First-principles data

When the reaction SiCl2* → SiCl* + Cl* on Si-terminated tetragonal WSi2(112) is calculated with r2SCAN+rVV10//rev-vdW-DF2 (remark: not checked against measurements), the reaction energy relative to isolated adsorbed species, without coadsorbate interactions is -0.29 eV.
We ran a collision-limit estimate on r2SCAN-D4//PBE0-D3(BJ) with Lindemann falloff on the gas-phase reaction WF3 → WF2 + F (remark: not checked against measurements; the program warned about an electronic state; spin-orbit coupling is treated only roughly; a ground state's spin is unsure) and found that its log10(k_max / s⁻¹) at 300 °C in 100 Pa N2, with k_max an upper bound on the rate constant is -38.0.
We ran r2SCAN+rVV10 on the band of the Si-Si stretch of SiH2 bonded to two Si (mixed with the motion of the slab's own bonds; the lower in wavenumber of 2 such; one mode per cell) at the reacting site after the step SiH2(g) → SiH2* (at the two atoms of one dimer (bare Si and bare Si)) on pristine Si(001)(2×1) (2.4 nm² cell) (remark: the product may have lower forms; less sure, as it couples to atoms that were held) and found that its harm. freq. is 430 1/cm.
When the aqueous reaction C2H10O3Si3 (SMILES C[Si]1(C)O[SiH2]O[SiH2]O1) + H2O → Si(OH)(CH3)2(OSiH2OSiH2OH) (undissociated molecules at 1 mol/L in pure water, no explicit solvent) is calculated with r2SCAN-D4/SMD//B3LYP-D4 (remark: checked against only a few measurements), the Δ_rG(25 °C) is 8.2 kJ mol⁻¹.
We ran transition-state theory on r2SCAN-D4//PBE0-D3(BJ) on the gas-phase reaction Si(nPr)(OMe)3 + NH3 → Si(nPr)(NH2)(OMe)2 + MeOH (remark: not checked against measurements; the barrier from the reactants' complex may be much higher) and found that its lg(k′/s⁻¹) at 200 °C and 100 Pa coreactant partial pressure, pseudo-first-order is -11.1, its lg(k′/s⁻¹) at 300 °C and 100 Pa coreactant partial pressure, pseudo-first-order is -8.8 and its lg(k′/s⁻¹) at 400 °C and 100 Pa coreactant partial pressure, pseudo-first-order is -7.2.
We ran a collision-limit estimate on r2SCAN-D4//PBE0-D3(BJ) on the gas-phase reaction TaI3 → TaI2 + I (remark: not checked against measurements; a ground state's spin is unsure) and found that its upper-bound log10 k(p→∞) at 200 °C, with k in s⁻¹ is -20.1, its upper-bound log10 k(p→∞) at 300 °C, with k in s⁻¹ is -13.9 and its upper-bound log10 k(p→∞) at 400 °C, with k in s⁻¹ is -9.6.
We ran LDA on an antiparallel bilayer of CdBr2 on InSe sliding from AbbA BaC to AbbA CbA stacking (sites lettered from the bottom, anions in capitals, strained to a common lattice) (remark: not checked against measurements; the LDA lacks long-range dispersion) and found that its interlayer binding energy (in AbbA CbA stacking) is 8.55 meV/Å².
When the gas-phase dissociative electron attachment e⁻ + Bi(OMe)3 → Bi(OMe)2 + OCH3⁻ is calculated with ωB97M-V//ωB97X-D3(BJ) (remark: not checked against measurements), the thermochemical threshold E_th(0 K) is 1.26 eV.